Within HSE06, the magnesium–calcium complex (Mg_Al–Ca_Al) in 2H-aluminum nitride (charge +1, spin 3/2, about Cs symmetry, nucleus: N with 2 Al at 1.86 to 1.87 Å, 1 Mg at 2.11 Å and 1 Ca at 2.20 Å, with the most spin) (remark: a state with opposed spins is lower; the ground state is unsure) is found to have an isotropic ¹⁴N hyperfine coupling a of 6.25 MHz, an axial ¹⁴N hyperfine coupling b (A∥ = a + 2b) of 11.8 MHz, a quadrupole coupling eQVzz/h of ¹⁴N of 5.83 MHz, a field-gradient asymmetry η of 0.20, a net spin on the atom (in its Voronoi cell) of 0.771 electrons and a net s spin on the atom (in its PAW sphere) of 0.017 electrons.
Within HSE06, Mn on Ga's site next to Si on Ga's site in wurtzite GaN (P63mc) (charge +1, spin 2, about Cs symmetry, nucleus: N with 1 Mn at 1.94 Å and 3 Ga at 1.95 to 1.98 Å, 1.94 Å from the atom with the most spin) is found to have an isotropic ¹⁴N hyperfine coupling a of -2.33 MHz, an axial ¹⁴N hyperfine coupling b (A∥ = a + 2b) of -1.39 MHz, a quadrupole coupling eQVzz/h of ¹⁴N of 0.82 MHz, a field-gradient asymmetry η of 0.19, a net spin on the atom (in its Voronoi cell) of -0.051 electrons and a net s spin on the atom (in its PAW sphere) of -0.005 electrons.